Simulation summary

crystal & symmetry & theory & remark & result \\
\hline
Ce2Rh15Si7 & Pm-3m & DFT (r2SCAN) & metallic, and in good metals electrons carry most of the heat & ratio of bulk modulus to shear modulus 3.39; vl 5.64 km s⁻¹; sound velocity vT (shear mode) 2.60 km s⁻¹; Debye sound velocity vD 2.93 km s⁻¹; TD 358 K; minimal lattice thermal conductivity (k_min) 1.0 W/m-K \\
Yb & Im-3m & DFT (r2SCAN) & - & bare plasma frequency ωpl 2.97 eV; root-mean-square Fermi velocity 3.59 ×10⁵ m/s; ρ0λ product 21.7 ×10⁻¹⁶ Ω m² \\
Mn3O4F2 & P1 & r2SCAN+U & - & E above hull 42 meV atom⁻¹; calculated density 4.70 g/cm^3 \\
Ti4Fe8GeSi3 & R-3m & DFT (r2SCAN) & - & E above hull 25 meV atom⁻¹; cohesion energy 5.09 eV per atom; calculated density 7.25 g/cm^3 \\
AgIrS2 & R-3m & DFT (r2SCAN) & - & ΔHf -0.40 eV per atom \\
Mg3ZrCu4 & R-3m & DFT (r2SCAN) & - & unscreened plasma energy of the conduction electrons 4.56 eV; lowest principal unscreened plasma frequency 4.11 eV; position of the lowest plasmon resonance 13.82 eV; plasmonic FOM (−Re ε/Im ε) at 633 nm 0.51; αs (opaque sample) 33 %; T_lum (film thickness 10 nm) 30 % \\
FeOTe & Pmma & r2SCAN+rVV10 & - & 3d orbital population per Fe atom (occupied states) 6.1; EF-referenced center of mass of the occupied Fe 3d partial DOS -4.04 eV; 2p orbital population per O atom (occupied states) 5.2; EF-referenced center of mass of the occupied O 2p partial DOS -4.64 eV; 5s orbital population per Te atom (occupied states) 1.9; EF-referenced center of mass of the occupied Te 5s partial DOS -11.77 eV \\
Sm2DyYN4 & P2/m & DFT (r2SCAN) & - & ΔHf -1.85 eV per atom \\
ScTiAs & P4/nmm & DFT (r2SCAN) & - & minimum titanium–arsenic bond distance d_min 2.71 Å; minimum scandium–arsenic bond distance d_min 2.79 Å \\
Sr2BiSbS5 & Cmc21 & r2SCAN+rVV10 shifted to the HSE06 gap & - & refractive index in the long-wavelength limit 3.05; high-frequency dielectric constant ε∞ 9.30; real refractive index (589 nm) 3.83; birefringence Δn at long wavelengths 0.180; birefringence at 589 nm 0.327; direct absorption onset at α = 1 μm⁻¹ 1.52 eV \\
Y2MgRu2 & C2/c & DFT (r2SCAN) & - & ruthenium electric field gradient (Vzz) 2.44 ×10²¹ V/m²; electric field gradient asymmetry η at the ruthenium nucleus 0.56; magnitude of the Ru quadrupole coupling constant 27.1 MHz; maximum ruthenium nuclear quadrupole resonance (NQR) frequency 7.71 MHz \\
Pt4Cu5 & I4/mmm & DFT (r2SCAN) & - & ΔHf -0.14 eV per atom \\
AgMgUS4 & Imma & DFT (r2SCAN) & - & net magnetic moment μ 0.00 μB/atom \\
La4Ge3Si & Pmm2 & DFT (r2SCAN) & - & ΔHf -0.90 eV per atom \\
Rb2Li3AlO4 & Ibam & DFT (r2SCAN) & - & rubidium electric field gradient (Vzz) -2.42 ×10²¹ V/m²; electric field gradient asymmetry η at the rubidium nucleus 0.63; magnitude of the Rb quadrupole coupling constant 7.82 MHz; maximum rubidium nuclear quadrupole resonance (NQR) frequency 4.16 MHz; aluminum electric field gradient (Vzz) 2.10 ×10²¹ V/m²; electric field gradient asymmetry η at the aluminum nucleus 0.02 \\
Tl3PaSn2S6 & C2/m & hybrid DFT (HSE06) & - & calculated band-gap energy 1.81 eV \\